Computed values

Compound  Symmetry  Theory  Theoretical excess of the least direct gap over the band gap by G0W0, before the exciton [eV]
GaSI  Pnnm  G0W0@r²SCAN  0.00